| Compound | Symmetry | Case | Functional | Maximum host-atom displacement Δr_max [Å] |
|---|---|---|---|---|
| ilmenite CdSnO3 | R-3, No. 148 | neutral native Cd interstitial (Cd_i), periodic cell with 40 atoms | DFT-r2SCAN | 0.436 |
| Ga1 In2 N3 | Cc, No. 9 | neutral O in an interstitial position (O_i), periodic cell with 36 atoms | DFT-r2SCAN | 0.592 |
| YPt2Al3 | P-3m1 | neutral N interstitial, 54-atom cell | DFT-r2SCAN | 0.360 |
| Au5 In3 | Cmcm, No. 63 | neutral H in an interstitial position (H_i), periodic cell with 32 atoms | DFT-r2SCAN | 0.802 |